non-crystalline InGaZnO4 formed by cooling at 3 kelvin per picosecond, O atom (neighbours Ga at 1.90 Å (which has 4 O), Ga at 2.06 Å (5 O), In at 2.17 Å (5 O), In at 2.27 Å (5 O); 3.26 Å from the defect) at an O vacancy (charge +2; the missing O was bonded to 1 In, 1 Ga and 2 Zn; nearest metals Zn at 2.1 Å, Zn at 2.2 Å, Ga at 2.2 Å, In at 2.3 Å and Ga at 2.9 Å), spectral broadening 1 eV, measured ZnO peak used as the energy calibration standard
functional: r2SCAN with a full core hole
remark: not checked against measurements; a learned potential made the glass
cross section at the 1st of 3 maxima in the O K-edge NEXAFS spectrum: 1.08 Mb
cross section at the 2nd of 3 maxima in the O K-edge NEXAFS: 0.93 Mb
peak absorption cross section σ_peak at the oxygen K edge (3rd peak out of 3): 0.44 Mb

O2 adsorbed on Rh(111) precovered with 1.3 (Cp) per nm², 1.57 nm² cell
functional: r2SCAN+rVV10//rev-vdW-DF2
remark: the same calculation in rev-vdW-DF2 missed its lab check on clean surfaces; the slab's lower magnetic state isn't used
E_ads (negative if bound): -1.85 eV

cubic silicon (space group Fd-3m), cleavage along a (111) plane doped with As at Si sites, 1.95 As atoms/nm² (1 per 4 primitive surface cells), charge-neutral supercell, cleaved between atomic layers 2.36 Å apart
functional: DFT-r2SCAN
normal traction Tn at rigid opening δ = 0.25 Å: 15.7 GPa
normal traction Tn at rigid opening δ = 0.45 Å: 18.9 GPa
normal traction Tn at rigid opening δ = 0.53 Å: 19.1 GPa
normal traction Tn at rigid opening δ = 0.65 Å: 18.8 GPa
normal traction Tn at rigid opening δ = 0.9 Å: 16.4 GPa
normal traction Tn at rigid opening δ = 1.4 Å: 11.5 GPa

clean TiC(100), reaction BuSH → C4H9S* + H* (by C-H scission; BuSH = butanethiol), in-plane cell area 1.21 nm²
functional: r2SCAN+rVV10
C–H separation at the saddle point for the bond that breaks: 1.57 angstrom
lower limit of the transition-state imaginary frequency: 865 cm⁻¹

Y-substituted GaN in the layered hexagonal phase, kept flat, with Y at 8.33% cation-site occupancy, film constrained in plane to the (0001) net of the wurtzite phase, equibiaxial strain +3%, alloy modeled by one Ga44Y4N48 SQS
functional: r2SCAN+rVV10
remark: the same calculation in HSE06 missed its lab check
computed bandgap (counting any defect levels): 1.9 eV

a-SiO2 with a surface OH coverage of 4.1 per nm², Mo(CO)6 adsorbed on a full inhibitor layer of HCOOH (bound by HCOOH + OH* → CHO2* + H2O; 4.1 per nm²), in-plane cell area 1.45 nm²
functional: rev-vdW-DF2//r2SCAN+rVV10
remark: not checked against measurements; one patch of a glass that a learned potential made; the slab has a lower form
ΔE_ads for the molecularly adsorbed state (negative = stable): -0.43 eV

the reaction CF2O* → CF2* + O* on Ru(0001)
functional: harmonic transition-state theory on r2SCAN+rVV10//rev-vdW-DF2
remark: the same calculation in rev-vdW-DF2 missed its lab check on barriers
lg(k_fwd/s⁻¹) at 200 °C: 5.0
lg(k_fwd/s⁻¹) at 300 °C: 6.4
lg(k_fwd/s⁻¹) at 400 °C: 7.5
log10 of the reverse rate constant in s⁻¹ at 300 °C, per site at unit coverages: 0.6
reactive sticking coefficient at 300 °C (log10): -1.1

bare wurtzite ZnO(10-10), ordered monolayer of the phosphonic acid C7H9O3P (R-PO(OH)2 → RPO3H* + H*, R = benzyl, H* on a surface anion)
functional: optB88-vdW on rev-vdW-DF2 geometries
remark: this kind of calculation missed its lab check; at one density or more, protons moved, so the layer isn't quite the equation's product
molecular areal density of lowest energy per molecule (candidates 2.39, 2.98 and 3.98): 2.39 molecules/nm²

Cu2O(100) with 5.6 bridging OH per 100 Å² (model for the native oxide on copper), tetrakis(dimethylamido)titanium adsorbed, in-plane cell area 1.43 nm²
functional: optB88-vdW//r2SCAN+rVV10
remark: not checked against measurements
ΔE_ads for the molecularly adsorbed state (negative = stable): -1.19 eV

m-ZrO2(-111) hydroxylated with 4.5 bridging OH nm⁻², reaction O-H* + MoO2Cl2 → O-MoO2Cl* + HCl at a full inhibitor layer of aniline (bound by aniline + OH* → C6H6N* + H2O; 2.3 per nm²), in-plane cell area 1.33 nm²
functional: HSE06-D3(BJ)//r2SCAN+rVV10
remark: not checked against measurements; the separated products may be too high
ΔE_rxn (separated reactants → separated products): -0.52 eV

gas-phase ion-pair formation e⁻ + ZnMe(hfac) → ZnMe⁺ + hfac⁻ + e⁻, hfac: hexafluoroacetylacetonato
functional: B2GP-PLYP-D3(BJ)//ωB97X-D3(BJ)
remark: not checked against measurements
thermodynamic energy threshold E_thr at 0 K: 7.70 eV

SiBrI2/C49-TiSi2(021) (Si-terminated, a < c < b)
functional: r2SCAN+rVV10//rev-vdW-DF2
remark: the same calculation in rev-vdW-DF2 missed its lab check; the surface itself rearranges; an adsorbate has partly split; some starts fell apart, so it may be short-lived
E_form using HBr, SiH4, HI and H2 gases as references: -3.53 eV

amorphous Al2O3 with 7.2 OH per nm², reaction [C5H7O2]* + Ru(tmm)(CO)3 → [C5H7O2]Ru(tmm)(CO)2* + CO (Ru(tmm)(CO)3 = tricarbonyl(trimethylenemethane)ruthenium) at a full inhibitor layer of acetylacetone (enol) (bound by Hacac + OH* → C5H7O2* + H2O; 3.6 per nm²), less one molecule per cell,, 1.11 nm² cell
functional: optB88-vdW//r2SCAN+rVV10
remark: not checked against measurements; one patch of a glass that a learned potential made; the slab has a lower form
ΔE_rxn (separated reactants → adsorbed products): 0.59 eV
ΔE_rxn (separated reactants → separated products): 0.78 eV

tetragonal (P42/nmc) ZrO2 with Ge on 3.12% of the cation sites, stress-free, one quasi-random Zr31GeO64 cell
functional: r2SCAN+rVV10
effective coordination number of germanium: 4.0
average first-shell bond length of Ge: 1.794 angstrom
effective coordination number of zirconium: 6.7
average first-shell bond length of Zr: 2.153 angstrom
effective coordination number of oxygen: 3.2
average first-shell bond length of O: 2.131 angstrom

As substituting for one Al atom in the top layer of Al/Ir-terminated IrAl(110)
functional: BEEF-vdW on rescaled rev-vdW-DF2 geometries
remark: the same calculation in rev-vdW-DF2 missed its lab check on pure metals
substitutional impurity formation energy (μ_As set by gaseous AsH3 minus 3/2 H2, μ_Al by bulk solid Al): 0.09 eV
energy change on moving the impurity to this site from an equivalent site 4.4 Å below the surface: -2.66 eV

*Mo(C2H5)Cl3 + *H → *MoCl3 + *C2H6 on Mo(110)
functional: r2SCAN+rVV10//rev-vdW-DF2
remark: the same calculation in rev-vdW-DF2 missed its lab check; a bond is so stretched that an adsorbate may be little more than its pieces; further bonds break past the saddle; the top lies below the separated reactants or products
activation energy Ea (reference: reactants adsorbed separately): 0.97 eV

gas-phase dissociation Mo(acac) → Mo + acac, acac: acetylacetonato
functional: B2GP-PLYP-D3(BJ)//ωB97X-D3(BJ)
remark: not checked against measurements; a ground state's spin is unsure
energy required to break the bond at T = 0 K: 3.30 eV

amorphous InZnO_x (In/Zn = 1/3), O atom (bonded to 2 In and 2 Zn; 3.45 Å from the defect) at interstitial H (charge -1; as a hydroxyl; nearest metals Zn at 2.6 Å, In at 2.7 Å, In at 2.8 Å, Zn at 2.9 Å and Zn at 2.9 Å)
functional: LAK on r2SCAN geometries
remark: such values missed their lab check; a learned potential made the glass; it may ionize in a larger cell; metals trap two of the electrons, and in HSE06 such forms are almost never as stable as charge +1
nuclear quadrupole coupling constant C_Q of ¹⁷O: 1.99 MHz

gas-phase dissociation Nb(vinyl)Cl4 → NbCl4 + C2H3
functional: PBE0-D3(BJ)//ωB97X-D3(BJ)
remark: not checked against measurements
energy required to break the bond at T = 0 K: 1.97 eV

Si0.5Ge0.5(100)-p(2×2) (clean, buckled dimers), one impact of a neutral 25 eV Ar atom, incident along the normal, aimed at a point 0.1 Å from the middle of the widest gap between the top atoms, on a line that passes 0.51 Å from Ge 2.9 Å below the top and 1.52 Å from Ge 4.3 Å below the top, slab at 0 K
functional: r2SCAN molecular dynamics
remark: not checked against measurements; one trajectory, not a mean
number of the slab's bonds left broken (between the atoms that remain, after relaxing): 6
number of new bonds in the slab (between the atoms that remain, after relaxing): 6

one Re atom on a free-standing graphene membrane from which one C atom has been removed
functional: rev-vdW-DF2 on r2SCAN+rVV10 geometries
remark: the same calculation in r2SCAN+rVV10 missed its lab check; a second code binds it more weakly
binding energy at the most stable site, relative to the free atom (positive = bound): 8.32 eV
relative energy of the permeation transition state (reference: isolated atom): -4.50 eV

dissociation step Mo(HI)(NH)I3(ad) → Mo(NH)I3(ad) + HI(ad) on β-Mo2N(001) with mixed Mo/N termination
functional: r2SCAN+rVV10//rev-vdW-DF2
remark: this method puts whole depositions too far uphill; the program warned about an electronic state
ΔE_rxn (species adsorbed separately): -0.40 eV

the gas-phase dissociative electron attachment e⁻ + CH3CF3 → CF3CH2 + H⁻, parent molecule: 1,1,1-trifluoroethane
functional: CCSD(T)//ωB97X-D3(BJ)
remark: not checked against measurements
thermodynamic energy threshold E_thr at 0 K: 3.78 eV

PtAl2 (space group Fm-3m), fluorite-type structure, in tension along [111], other stresses relaxed
functional: DFT-r2SCAN
lowest phonon frequency at 10% tensile strain (small-supercell wavevectors, translational modes excluded, negative if imaginary): 1.26 THz
lowest phonon frequency at 15% tensile strain (small-supercell wavevectors, translational modes excluded, negative if imaginary): 0.29 THz